| formula | symmetry | system | measured | theory | shear modulus [GPa] | Young's modulus [GPa] |
|---|---|---|---|---|---|---|
| V6Ge2B | P-62m | - | - | DFT-r2SCAN | 108 | 273 |
| hexagonal TmMg3 | P6_3/mmc | - | - | DFT-PBE | 12 | 33 |
| cubic SrCaCdPb | F-43m | - | - | DFT-r2SCAN | 24 | 59 |
| Ni2Si | P-62m | no spin | Ni2Si (Pnma): Young's modulus 160.88 GPa | DFT-r2SCAN | 79 | 210 |
| 9R-barium metasilicate | - | - | - | DFT-r2SCAN | 95 | 236 |
| Ac2ThO4Br2 | I4/mmm | - | - | r2SCAN+rVV10 | 42 | 103 |
| monoclinic TlMn3O6 | C2/m | - | - | r2SCAN+rVV10 | 45 | 116 |
| tetragonal Lu2Pd4ZnIn | P4/mmm | - | - | DFT-PBE | 24.7 | 69 |
| α-sodium metaaluminate | - | - | - | DFT-r2SCAN | 107.2 | 260 |
| TiPtBe2 | Fm-3m | - | - | DFT-r2SCAN | 81 | 211 |
| hexagonal Y2NbBe4S | P-6m2 | - | - | DFT-r2SCAN | 78 | 185 |
| monoclinic B9O13Cl | P2_1 | - | - | r2SCAN+rVV10 | 49 | 112 |